Calculated properties

In_i in amorphous La2O3, q = 0, ensemble mean over amorphous models, lowest-energy site in each by r²SCAN (remark: this method missed its lab check; a learned potential made the glass; charge or spin leaves the guest in some cells) → nearest-neighbor distance of In 2.19 Å
Pt (Fm-3m, No. 225), substitutional In on the Pt site at the 1/2⟨110⟩ 60° dislocation, b = 1/2⟨110⟩, line direction ⟨110⟩, slip plane (111), defect spacing of 8.3 Å along the line by GGA-PBEsol → distance between In and its closest neighboring atom at the core 2.70 Å, Löwdin Q(In), core site -0.62 e, distance from the dislocation core center to the most stable site 2.2 Å, Voronoi excess volume of its most favourable core site before segregation 7.7 %
Al (Fm-3m, No. 225), substitutional In on the Al site at the 1/2⟨110⟩ 60° dislocation, b = 1/2⟨110⟩, line direction ⟨110⟩, slip plane (111), defect spacing of 8.5 Å along the line by GGA-PBEsol → nearest-neighbor distance of In in the bulk 2.89 Å, q_Löwdin(In), bulk -0.09 e